Simulation summary

Calculations on the gas-phase insertion SiCl(CH3)3 + SiF2 → CH3SiCl(CH3)SiF2CH3 with ωB97X-D3(BJ) yield a Hirshfeld charge on the less positive Si at the reaction site in the product of 0.29 e and a Hirshfeld charge on the more positive Si at the reaction site in the product of 0.41 e.